DFT results

- low-density a-InGaZnO$_4$ model with ρ = 5.53 g·cm⁻³, Ga atom (bonded to 4 O; 3.92 Å from the defect) at an O vacancy (charge 0; the missing O was bonded to 1 Ga and 3 Zn; nearest metals Zn at 1.7 Å, Ga at 1.8 Å, Zn at 2.2 Å, Zn at 3.3 Å and Zn at 3.5 Å): HSE06 on r2SCAN geometries (remark: such values missed their lab check; a learned potential made the glass) ⁷¹Ga quadrupole coupling constant (C_Q) 22.6 MHz
- Ga$_2$O$_3$ with an amorphous structure, Ga atom (bonded to 4 O; to 5 O without the defect; 2.48 Å from the defect) at an O vacancy (charge 0; the missing O was bonded to 3 Ga; nearest metals Ga at 1.5 Å, Ga at 1.6 Å, Ga at 2.5 Å, Ga at 3.3 Å and Ga at 3.3 Å): LAK on r2SCAN geometries (remark: such values missed their lab check; a learned potential made the glass; the sign means little, as η is near 1) ⁷¹Ga quadrupole coupling constant (C_Q) -17.9 MHz